Q: What does GAM give for Ge2Ir (#58)?
A: The formation energy per atom is -0.06 eV per atom.